Task: estimate the DD-RSH-CAM result for Pt on Al's site in GaAl7N8 in Cm (an ordered alloy, on the 2a site with 4 N neighbours at a mean 1.90 Å).
Answer: FWHM at room temperature of the luminescence from hole capture by a centre of charge -1 0.56 eV